With RPBE, we obtain for diffusion of the pair of substitutional Si and a vacancy on Ta sites along the (11-22) twin boundary in WC-type TaN (remark: not checked against measurements; not relaxed in its magnetic state) a lowest activation energy for migration along the boundary minus that in the bulk of -0.86 eV and a migration barrier in the easiest direction minus the bulk's, plus the segregation energy of -4.17 eV.
With RPBE, we obtain for diffusion of the interstitial B along the Σ5 (310)[001] symmetric tilt grain boundary in fluorite NiSi2 (remark: not checked against measurements; a path might leave an antisite behind; some host atoms leave their sites in the lowest form) a lowest activation energy for migration along the boundary minus that in the bulk of 1.44 eV and a migration barrier in the easiest direction minus the bulk's, plus the segregation energy of -1.35 eV.